DFT results

BaAl₄O₇ (C2/c) was studied in r2SCAN meta-GGA, where its ε_inf equals 2.72, its ε_ion equals 4.73, its refractive index equals 1.65, its refractive index anisotropy (Δn) equals 0.035, its reflectance in the transparent region below the gap equals 0.060 and its electronic dipole polarizability equals 14.4 Å³ per formula unit.

Within HSE06 hybrid DFT, SbBO₃ (Cc) is found to have an ε_inf of 3.45, a refractive index of 1.86, a refractive index anisotropy (Δn) of 0.147, a reflectance in the transparent region below the gap of 0.090 and an electronic dipole polarizability of 7.33 Å³ per formula unit.